We ran RPBE//rev-vdW-DF2 on the reaction RuCp(CO)2* → Ru(CO)2* + (Cp)* on Ru(10-15) (remark: this method puts whole depositions too far uphill) and found that its reaction energy (each species adsorbed separately) is -0.33 eV.
When the reaction OH* → H* + O* on Al-terminated RuAl(100) is calculated with rev-vdW-DF2 (remark: not checked against measurements), the reaction energy (each species adsorbed separately) is 0.07 eV.
We ran r²SCAN+rVV10//rev-vdW-DF2 on the reaction Ir(MeCp)(chd)* + O* → Ir(MeCp)* + cyclo[CH(O)CHCH2CH2CHCH]* on Ir(211) (chd: 1,3-cyclohexadiene) (remark: this method puts whole depositions too far uphill) and found that its reaction energy (each species adsorbed separately) is 0.04 eV.
When the reaction CH3CH(CH3)CH3* → CH3CH(CH2)CH3* + H* on Al-terminated γ-TiAl(110) is calculated with rev-vdW-DF2 (remark: not checked against measurements), the reaction energy (each species adsorbed separately) is 0.22 eV.